Calculated properties

Compound  Symmetry  Case  Functional  Ionization potential [eV]
Mg2CuAs2O8  #2  (001)-oriented surface, slab thickness = 12.4 Å  HSE06 hybrid DFT  8.82